DFT results

r²SCAN+rVV10 run on a-SiO2 with OH coverage of 4.1 nm⁻², surface O atom (bonded to Si, and to Hf of the adsorbate; 0.7 Å below the adsorbate-free surface's top heavy atom; one of 2 alike) beside the adsorbed product of the step O-H* + O-Hf(MeCp)2(OMe)* → (O)2Hf(MeCp)2* + MeOH (earlier: Hf(MeCp)2Me(OMe) binds at O-H and loses Me as CH4), adsorption density 0.69 nm⁻² (remark: one small patch, and a learned potential made the glass; the surface is metastable, as it has a lower form; the product may have lower forms) finished: O-Si bond distance = 1.60 Å, O–Hf bond length to the adsorbate = 2.01 Å